Computed values

Calculations on holes in GaInMgSe4 (space group #82) with HSE06 with spin–orbit coupling yield a peak relaxation-time-normalized power factor at room temperature of 11 ×10¹⁰ W/(m K² s), a peak relaxation-time-normalized power factor at 600 K of 28 ×10¹⁰ W/(m K² s) and a peak relaxation-time-normalized power factor at 900 K of 41 ×10¹⁰ W/(m K² s). Calculations on Cu2In2SiS6 (space group Cc) with r2SCAN with spin–orbit coupling (remark: The undoped crystal's own electrons and holes change the coefficient by 10 μV/K or more up to 10¹⁸ per cm³ at 600 K and up to 10¹⁹ at 900 K, and the second set's often at heavier doping and lower temperature too. Those values, of which some even have their sign reversed, hang on the gap, and on giving electrons and holes the same relaxation time. r2SCAN usually makes a gap too narrow. HSE06 gives these bands a gap of 1.69 eV) yield a Seebeck coefficient at zero doping and T = 600 K of -561 uV/K and a Seebeck coefficient at zero doping and T = 900 K of -392 uV/K. Calculations on AgBaTeF (space group #129) with r2SCAN+rVV10 yield an ω_max of 319 1/cm, a highest zone-center longitudinal optical phonon frequency of 319 1/cm, a phonon band center of 120 1/cm, a first-moment Debye temperature of 230 K, a maximum phonon gap of 51 1/cm and a zero-point vibrational energy of 22.3 meV atom⁻¹. With r2SCAN+rVV10, we obtain for Al5Sb3Te3 (space group Pmm2) a volume per atom of 30.6 Å³ per atom.